First-principles data

## Mg₂Cu₃P (space group P6₃/mmc), Au_{Mg}, 1 in every 12 substituted
PBEsol results
substitution energy: 0.1 eV